First-principles data

Crystal; Space group; Case; Method; Remark; Result
insertion reaction CuCl + SiF2 → Cu(SiClF2) in the gas phase; -; -; ωB97X-D3(BJ); -; "reaction entropy at 298 K and 1 bar -147.9 J/(mol K); zero-point contribution to the reaction enthalpy 7.6 kJ/mol"
cation-substituted wurtzite AlN with 12.5 Mg and 12.5 Zr atoms per 100 cation sites and the dopants filling whole columns normal to the basal plane; -; relaxed lattice, Al36Mg6Zr6N48 simulation cell; r²SCAN+rVV10; -; "volume per cation site 22.32 Å³; c/a ratio 1.559; mean internal parameter u 0.3914"
gaseous Ir(CNMe); -; name: (methyl isocyanide)iridium; ωB97X-D3(BJ); -; "Hirshfeld charge on the Ir atom -0.08 e; Hirshfeld charge on the methyl isocyanide ligand 0.08 e; Hirshfeld spin population on the Ir atom 1.02; Hirshfeld spin population on the methyl isocyanide ligand -0.03"
bare Mo(110) slab; -; "reaction Mo(MeCp)(CO)2(NO) → Mo(MeCp)(CO)2(NO)* (between the inhibitors; Mo(MeCp)(CO)2(NO) = dicarbonyl(methylcyclopentadienyl)(nitrosyl)molybdenum) at a full inhibitor layer of (dimethylamino)trimethylsilane (bound by SiMe3(NMe2) → SiC5H14N* + ½ H2; 2.0 per nm²), simulation cell cross-section 1.54 nm²"; r²SCAN+rVV10; "not checked against measurements; the inhibitors move aside, over an unknown barrier"; reaction energy (from the separated reactants to the adsorbed products) -5.79 eV
amorphous SiO2 with 4.1 OH per nm²; -; etch step (*O)3SiF + HF(g) → (*O)2SiF2 + *OH (HF breaking the Si-O back bond), at a site where one Si atom starts bonded to F at 1.58, O at 1.60, O at 1.61, O at 1.63 Å, 1.45 nm² cell; HSE06-D3(BJ)//r²SCAN+rVV10; "not checked against measurements; one patch of a glass that a learned potential made; one site of one small amorphous model; the reference surface relaxed to a lower form; the surface is metastable, as it has a lower form"; "adsorption energy before reaction (negative if bound) -0.40 eV; reaction energy (from the separated reactants to the product) -1.30 eV"
Al3Pt2; P-3m1, #164; off-center Cl on Al's site, Al site, Wyckoff position 2d; r²SCAN + defect scattering theory; not checked against measurements; "residual resistivity in the dilute limit (averaged over directions) 34.3 μΩ cm per at.%; residual resistivity in the dilute limit (along a) 25.9 μΩ cm per at.%; residual resistivity in the dilute limit (along c) 51.1 μΩ cm per at.%"
MeCp adsorbed on Ir(211); -; -; rev-vdW-DF2; -; "net Bader charge on the adsorbate -0.10 e; work function change on adsorption (one adsorbate per 1.09 nm²) -0.92 eV; highest harmonic wavenumber of the adsorbate 3095 cm-1"
bare (-111) surface of monoclinic ZrO2; -; top Zr atom (originally bonded to 6 O) carrying 4 CF3COO (the surface has 4 H on its O atoms), 1.33 nm^2 surface supercell; r²SCAN+rVV10; a state may be metastable; "Bader charge of the Zr atom 2.74 e; total Bader charge of the ligands -3.09 e; outward displacement of the Zr atom 0.28 Å; length of the Zr atom's shortest bond to the surface 2.07 Å; number of the Zr atom's remaining bonds to the surface 5"
bare Ru(0001); -; one impact of a neutral 5 eV O atom, incident along the normal, aimed at a point 0.1 Å from the highest Ru atom, on a line that passes 0.10 Å from Ru at the top and 1.48 Å from Ru 2.0 Å below the top, slab at 0 K, at the moment of the greatest force on the projectile; r²SCAN molecular dynamics; one trajectory, not a mean; "force on the projectile 54.2 eV/Å; distance from the projectile to the nearest Ru atom 1.29 Å; depth of the projectile (below the host's highest atom, negative above it) -1.31 Å"
*Ta(NH3)Cl3 → *Ta(HCl)(NH2)Cl2 on ε-TaN(10-11) (N-terminated); -; -; RPBE//rev-vdW-DF2; -; activation barrier from the adsorbed reactant 2.23 eV
gas-phase reaction [BH2(NEtMe)]2 → 2 BH2(NEtMe); -; -; a collision-limit estimate on ωB97M-V//PBE0-D3(BJ); not checked against measurements; log10 of an upper bound on the high-pressure rate constant in s⁻¹ (200 °C) 12.1
Cu(111) (clean surface); -; "N atom (in C4H13AlN; bonded to 3 C and Al) of reacted AlH3(NEtMe2) (split into C4H13AlN (on Cu) and H (on Cu)), adsorbate coverage of 1.14 per nm²"; PBEsol ΔSCF on r²SCAN+rVV10 geometries; "not checked against measurements; other products may be lower; the hole is probably overscreened in this small cell"; core-level N 1s binding-energy shift (relative to N bonded to 3 C and Al in gaseous AlH3(NEtMe2), after adding the adsorbate-free surface's work function) -0.31 eV